DFT results

We ran HSE06-D3(BJ)//r²SCAN+rVV10 on Si(100)-(2×1):H with one H per dimer atom (simulation cell cross-section 2.36 nm²) and found that its highest occupied level of the slab (relative to vacuum) is -5.63 eV and its lowest unoccupied level of the slab (relative to vacuum) is -3.21 eV.
We ran transition-state theory on rev-vdW-DF2//r²SCAN+rVV10 on the reaction O-H* + HfCpCl3 → O-HfCl3* + CpH (HfCpCl3 = trichloro(cyclopentadienyl)hafnium) at a full inhibitor layer of butanethiol (bound by BuSH + OH* → C4H9S* + H2O; 3.3 per nm²) on amorphous HfO2 surface bearing 6.7 OH groups per nm² (10 Pa gas pressure, 1.19 nm² cell) (remark: not checked against measurements; an unconfirmed saddle; one patch of a glass that a learned potential made; with estimated vibrations) and found that its log10 of the rate constant of the reaction from the adsorbed state in s⁻¹ (250 °C) is -7.0.
When the reaction [C4H9S]* + WOCl4 → Cl* + [C4H9S]WOCl3 at a full inhibitor layer of butanethiol (bound by BuSH → C4H9S* + ½ H2; 5.6 per nm²) on TiN(100) (clean surface) (10 Pa gas pressure, 1.78 nm² cell) is calculated with transition-state theory on rev-vdW-DF2//r²SCAN+rVV10 (remark: not checked against measurements; from a constrained structure, not a true saddle; other bonds change too; the adsorbed precursor is ionized, so this holds only at about one per cell; the reference layer relaxed to a lower form; the top may be a constrained point on the way into the layer; with estimated vibrations), the log10 of the net rate per site in s⁻¹, ignoring competing reactions (250 °C) is -16.6, the log10 of the net rate per site in s⁻¹, ignoring competing reactions (400 °C) is -13.3 and the log10 of the net rate per site in s⁻¹, ignoring competing reactions (550 °C) is -11.2.
We ran transition-state theory on rev-vdW-DF2//r²SCAN+rVV10 on the reaction O-H* + MoO2Cl2 → O-MoO2Cl* + HCl at a full inhibitor layer of octylphosphonic acid (bound by OctPO3H2 → OctPO3H2*; 4.5 per nm²) on amorphous Al2O3 surface bearing 7.2 OH groups per nm² (10 Pa gas pressure, 1.11 nm² cell) (remark: not checked against measurements; an unconfirmed saddle; one patch of a glass that a learned potential made; the reference layer relaxed to a lower form; the slab has a lower form; with estimated vibrations) and found that its log10 of the net rate per site in s⁻¹, ignoring competing reactions (250 °C) is -21.5, its log10 of the net rate per site in s⁻¹, ignoring competing reactions (400 °C) is -16.7 and its log10 of the net rate per site in s⁻¹, ignoring competing reactions (550 °C) is -13.6.